DFT results

- Si(100)-(2×1), with one Cl on each dimer atom, one impact of a neutral 25 eV Ar atom, incident along the normal, aimed at a point 0.1 Å from the middle of the widest gap between the top atoms, on a line that passes 1.90 Å from Si 1.2 Å below the top and 0.15 Å from Si 2.5 Å below the top, slab at 0 K, at the moment of the greatest force on the projectile: PBEsol on r2SCAN geometries (remark: not checked against measurements; one trajectory, not a mean) E_pot relative to the resting slab plus the isolated projectile 12.91 eV
- pristine (-111) facet of m-HfO₂, one impact of a neutral 35 eV Ar atom, incident along the normal, on a line that passes 0.80 Å from O 1.2 Å below the top and 1.59 Å from Hf 1.2 Å below the top, slab at 0 K, at the moment of the greatest force on the projectile: r2SCAN+rVV10 on r2SCAN geometries (remark: not checked against measurements; one trajectory, not a mean) E_pot relative to the resting slab plus the isolated projectile 16.48 eV
- (0001) surface of graphite, one impact of a neutral 5 eV Ar atom, θ_i = 60° from the normal, impact parameters b_1 = 1.38 Å and b_2 = 1.31 Å (both top-layer C), T_s = 0 K, at F_max on the projectile: r2SCAN meta-GGA (remark: not checked against measurements; one trajectory, not a mean) E_pot relative to the resting slab plus the isolated projectile 0.94 eV
- clean (100)-oriented tungsten surface, one impact of a neutral 15 eV He atom, incident along the normal, on a line that passes 1.27 Å from W at the top and 1.01 Å from W 1.5 Å below the top, slab at 0 K, at the moment of the greatest force on the projectile: RPBE on r2SCAN geometries (remark: not checked against measurements; one trajectory, not a mean) E_pot relative to the resting slab plus the isolated projectile 13.85 eV
- clean (111)-oriented platinum surface, one impact of a neutral 6.8 eV Xe atom, θ_i = 45° from the normal, impact parameters b_1 = 0.88 Å and b_2 = 1.29 Å (both top-layer Pt), T_s = 0 K, at F_max on the projectile: r2SCAN meta-GGA (remark: not checked against measurements; one trajectory, not a mean) E_pot relative to the resting slab plus the isolated projectile 3.36 eV
- clean (111)-oriented copper surface, one impact of a neutral 5 eV H atom, normal incidence, aimed 0.1 Å from the topmost Cu atom, impact parameters 0.10 Å to top-layer Cu and 1.36 Å to Cu lying 2.1 Å below the top, slab temperature 0 K, at maximum force on the projectile: PBEsol on r2SCAN geometries (remark: not checked against measurements; one trajectory, not a mean; leaves out the loss to the electrons, which may be larger) E_pot relative to the resting slab plus the isolated projectile 4.66 eV